Calculated properties

1. ordered SnS0.5Te0.5 (P4/mmm): SCAN+rVV10 ΔE (vs. Amm2 phase) 45.32 meV atom⁻¹
2. CoIr2W (Ama2): rVV10+SOC (remark: doubtful: it includes the strain energy of another functional's geometry) ΔE (vs. Amm2 phase) 7.63 meV atom⁻¹
3. Hf2LaKO6 (Fm-3m): r2SCAN meta-GGA ΔE (vs. Amm2 phase) 90.77 meV atom⁻¹